1. a-Ta2O5 with an OH site density of 4.7 sites/nm², HfCl4 adsorbed on a full inhibitor layer of aniline (bound by aniline + OH* → C6H6N* + H2O; 3.9 per nm²), supercell area of 1.27 nm²: transition-state theory on HSE06-D3(BJ)//r2SCAN+rVV10 (remark: not checked against measurements; one patch of a glass that a learned potential made; the slab has a lower form; with estimated vibrations) Arrhenius parameter Ea of molecular desorption at 250 °C 0.73 eV, log10 of the first-order rate constant for molecular desorption in s⁻¹ at 150 °C 8.7, log10 of the first-order rate constant for molecular desorption in s⁻¹ at 250 °C 10.4, log10 of the first-order rate constant for molecular desorption in s⁻¹ at 350 °C 11.5
2. amorphous In-Ga oxide (In:Ga = 1:2), O atom (neighbours Ga at 1.97 Å (which has 4 O), Ga at 2.02 Å (5 O), In at 2.17 Å (6 O), Ga at 2.24 Å (4 O); 2.66 Å from the defect) at an O vacancy (charge +1; the missing O was bonded to 3 Ga; nearest metals Ga at 1.6 Å, Ga at 1.9 Å, Ga at 2.2 Å, In at 3.2 Å and Ga at 3.7 Å): LAK on r2SCAN geometries (remark: a learned potential made the glass; this form is never the stable one in HSE06) Ns↑ − Ns↓ in the atom's PAW sphere 0.013 electrons, p-projected spin density integrated over the atomic PAW sphere 0.103 electrons
3. neutral Ba atom interacting with a neutral Os atom in vacuum, lowest-energy state found, zero impact parameter, as a function of c.m. collision energy: scalar-relativistic PBE0 (remark: not checked against measurements; lacks spin-orbit coupling, which matters here) distance of closest approach at 1 eV 1.905 angstrom, distance of closest approach at 3 eV 1.831 angstrom, distance of closest approach at 10 eV 1.682 angstrom, distance of closest approach at 30 eV 1.494 angstrom, distance of closest approach at 100 eV 1.251 angstrom
4. dehydrated amorphous SiO2 with strained, exposed Si sites and 1.4 free OH/nm², surface Si atom (bonded to 3 O, and to O of the adsorbate; 3.0 Å below the adsorbate-free surface's top heavy atom) beside reacted acetone (inserted into a surface Si-O bond), adsorbed at an areal density of 0.69/nm²: r2SCAN+rVV10 (remark: one small patch, and a learned potential made the glass; the surface is metastable, as it has a lower form; other products may be lower) Si-O bond length (min) 1.62 angstrom, longest Si–O bond length 1.63 angstrom, Si–O bond length to the adsorbate 1.62 angstrom
5. bare Ru(0001), C atom (in C5H7CuO2; bonded to H and 2 C, and to Ru of the surface) of the adsorbed product of the step Cu(acac)2 → Cu(acac)* + acac*, coverage 0.99 per nm²: r2SCAN ΔSCF on r2SCAN+rVV10 geometries (remark: not checked against measurements; the product may have lower forms) EB(C 1s) + Φ(adsorbate-free surface) − EB(C 1s of C bonded to 4 H in gas-phase CH4) -1.71 eV, C 1s binding-energy shift excluding final-state relaxation, with the pre-adsorption surface work function added (reference: C bonded to 4 H in gas-phase CH4) 2.24 eV, screening contribution ΔE_scr to the C 1s XPS shift from C with 4 H nearest neighbours in CH4 vapour, after adding the surface's pre-adsorption work function -3.95 eV
6. hexagonal BaZnSn (space group P63/mmc, no. 194), r²SCAN geometry: DFT-HSE06 ballistic conductance per unit area across the (0001) plane 0.0339 ×10¹⁵ S/m², ballistic conductance per unit area across the (10-10) plane 0.0603 ×10¹⁵ S/m², ballistic conductance per unit area across the (11-20) plane 0.0607 ×10¹⁵ S/m², ballistic conductance per unit area across the (10-11) plane 0.0577 ×10¹⁵ S/m²
7. C15 MgCu2, r²SCAN geometry: PBEsol + Boltzmann transport with a constant relaxation time (remark: the same calculation in r2SCAN missed its lab check on Hall coefficients for a constant mean free path) ordinary RH (295 K, B → 0) -1.39 ×10⁻¹⁰ m³/C
8. Lu2Ni2Al (space group Immm), r2SCAN structure, axes a < b < c: DFT-PBEsol Fermi velocity averaged over the Fermi surface 4.77 ×10⁵ m/s
9. gaseous CF2BrI⁺, doublet, cation of: bromodifluoroiodomethane: ωB97X-D3(BJ) integrated spin density on the Br atom (Hirshfeld partitioning) 0.32, integrated spin density on the I atom (Hirshfeld partitioning) 0.67
10. wurtzite Al0.67Sc0.33N with 33.3% Ga on the cation sublattice, cell and ions relaxed to zero stress, single Sc16Al16Ga16N48 SQS cell: DFT (LDA) vL along c at constant D 7.64 km s⁻¹
11. pristine molybdenum (110) substrate, C atom (in CH3; bonded to 3 H, and to 3 Mo of the surface) of the adsorbed product of the step InMe3 → InMe2* + Me*, adsorbed at an areal density of 0.89/nm²: r2SCAN ΔSCF on r2SCAN+rVV10 geometries (remark: its lab check passed, but had no case like this; the product may have lower forms) EB(C 1s) (EF = 0, calibrated to one experimental line) 284.20 eV
12. bare CoSi2(111) slab whose topmost trilayer is Si–Co–Si, N atom (in C6H18N3Sn; bonded to 2 C and Sn, and to Si of the surface; one of 2 alike) of reacted Sn(NMe2)4 (split into C6H18N3Sn (on Co and Si) and C2H6N (on Si)), adsorbed at an areal density of 0.91/nm²: r2SCAN on r2SCAN+rVV10 geometries (remark: other products may be lower) ground-state partial charge on N from Bader analysis -1.44 e, q_Bader(N) with the core hole (hole charge included) -1.30 e, adsorbate's uptake of Bader electrons in response to core ionisation (overstates the charge transfer) 0.60, initial-state N 1s CLS range over like atoms (max − min) 0.20 eV
13. hydroxylated monoclinic HfO2 (-111) facet with 2.3 terminal OH and 2.3 μ-OH groups per nm², N atom (in C6H18HfN3; bonded to 2 C and Hf) of the adsorbed product of the step O-H* + HfCp(NMe2)3 → O-Hf(NMe2)3* + CpH, adsorbed at an areal density of 0.76/nm²: PBEsol ΔSCF on r2SCAN+rVV10 geometries (remark: its lab check passed, but had no case like this; the product may have lower forms) N 1s XPS peak position on a binding-energy scale zeroed at the adsorbate-free surface's vacuum level and calibrated with one measured line 402.87 eV
14. amorphous InGaZnO_x (In/Ga/Zn molar ratio 2/1/2), O atom (bonded to 1 In and 2 Zn; to 1 In and 3 Zn without the defect; 2.96 Å from the defect) at an O vacancy (charge +2; the missing O was bonded to 1 In and 3 Zn; nearest metals Zn at 1.8 Å, Zn at 2.7 Å, In at 3.1 Å, Zn at 3.5 Å and Ga at 3.6 Å): DFT-r2SCAN (remark: such values missed their lab check; a learned potential made the glass; includes a lasting rearrangement of the glass) C_Q(¹⁷O) 4.45 MHz, asymmetry parameter η of the electric field gradient tensor 0.18
15. gas-phase reaction Zn(C2H5)(acac) → Zn(acac) + C2H5, acac: acetylacetonate: a collision-limit estimate on PBE0-D3(BJ) with Lindemann falloff (remark: not checked against measurements) log10 of the upper-bound first-order rate constant (s⁻¹) at 300 °C under 100 Pa of N2 -5.4
16. gas-phase dissociative ionization e⁻ + Se(iPr)Cl → SeCl + iPr⁺ + 2 e⁻: B2GP-PLYP-D3(BJ)//ωB97X-D3(BJ) (remark: not checked against measurements) 0 K thermochemical limit for the reaction 9.86 eV